monoclinic AsPt5Se3 (#7) | r²SCAN | total magnetic moment per atom: 0.0 μ_B/atom
hexagonal CN3Ta4 (#187) | r²SCAN | volume: 11 Å³/atom
InAl3N4 (P-43m) | r²SCAN | bulk elastic modulus: 190 GPa
monoclinic InLiMg2Sb4 (#7) | r2SCANh | computed min. direct gap: 1.06 eV | theoretical density: 4.78 g/cm3 | decomposition energy (negative if stable): 105 meV per atom
Rb2Si4O9 (P63/m) | r²SCAN | total magnetic moment per atom: 0.0 μ_B/atom
monoclinic O4Rh2Sr (#13) | r²SCAN | shear modulus G: 44 GPa | tensile modulus: 119 GPa
monoclinic Cu6LuO22Ta7 (#5) | r2SCAN+U | theoretical density: 8.41 g/cm3 | decomposition energy (negative if stable): 66 meV per atom
triclinic As2Cs2O16SnTiW2 (#1) | r²SCAN | bulk elastic modulus: 18 GPa
hexagonal FLi2O2V (#194) | r2SCAN+U | computed min. direct gap: 1.16 eV
orthorhombic I2Pt (#64) | HSEsol | total magnetic moment per atom: 0.0 μ_B/atom
hexagonal Cu3O19Pa7 (#176) | r2SCAN+U | shear modulus G: 45.7 GPa | tensile modulus: 124 GPa
rhombohedral KO6RbTa2 (#160) | at 0 K, r2SCAN | maximum clamped Pockels coefficient r^S: 73.38 pm/V | clamped n³r along the optimal direction: 779.6 pm/V | max. n³r^S/ε (ε parallel to the field): 8.49 pm/V